With r2SCAN+rVV10, we obtain for a film of Ti (0001) on Sb (0001) an interface separation energy of 1.99 J/m², a minimum interfacial distance of 2.57 Å and a contact potential difference of 0.497 eV.